InBAl4P2Sb4 [Pmm2] (superlattice period 1 + 1) was studied in r2SCAN meta-GGA, where its mean B–neighbor distance (4 nearest neighbors) equals 2.326 angstrom.
Within r2SCAN meta-GGA, In4AlBP2Bi4 [C222] (superlattice period 1 + 1) is found to have a mean B–neighbor distance (4 nearest neighbors) of 2.428 angstrom.